AM05 run on KMgScN2 (space group P-4m2), uniaxial strain ε = +2.4% along [001] finished: E_strained − E_unstrained = 2.406 meV/atom, uniaxial stress (tension positive) = 1.644 GPa